[DFT (PBE)] Sn3N4 (P31c): lowest Γ-point phonon frequency excluding acoustic modes (imaginary reported as negative) = 65.27 cm^-1
[LAK] In₇P₆As (R3m): orientationally averaged effective hole mass (harmonic average) = 0.269 m0
[DFT (PBE)] HgBa (Pm3̄m): V/N = 37.6 Å³ per atom
[DFT (PBEsol)] Al₄PAs₂Sb (Pm), +2.4% strain along [001], no Poisson relaxation: strain energy per atom = 5.176 meV/atom, uniaxial stress (tension positive) = 2.921 GPa
[DFT (PBE)] In2SeS, sheet, +1.5% biaxial strain in its plane (remark: doubtful): ionisation energy = 6.18 eV
[DFT (PBE)] zircon gadolinium vanadate, -2% (110) biaxial strain: total magnetic moment per atom = 1.17 μ_B/atom
[r2SCAN meta-GGA] Cs₂ClBr (P4/mmm), +3.6% (001) biaxial strain: lowest Γ-point phonon frequency excluding acoustic modes (imaginary reported as negative) = 31.65 cm^-1
[HSE06@PBE] NbTaY₃La₃S₁₄ (P1): calculated smallest direct gap = 2.153 eV
[DFT (PBEsol)] Rb3Ca2Cl7 (I4/mmm), +1% biaxial strain in the (110) plane: lattice constant a = 5.315 angstrom, c lattice constant = 27.06 angstrom, density = 2.542 g/cm^3, mean nearest-neighbour (NN) spacing = 2.845 angstrom, minimum distance from Rb to its nearest neighbors = 3.216 angstrom, distance from rubidium to the furthest atom in its first coordination sphere = 3.818 angstrom
[DFT (PBE)] AuCa₂N (Fm3̄m), at 7.5 gigapascals (remark: doubtful: the gap is so narrow that the bands may be inverted): orientationally averaged effective hole mass (harmonic average) = 0.217 m0
[r2SCAN meta-GGA] indium monotelluride (InTe) (P6̄m2), +0.75% (0001) biaxial strain: orientationally averaged effective hole mass (harmonic average) = 0.128 m0; vs observed: unstrained InTe (tetragonal, I4/mcm): hole mass 0.26 m_e
[DFT-LDA] V₂NbTaN₄ (Pm), uniaxial strain ε = -0.75% along [100]: calculated E_g = 0.00 eV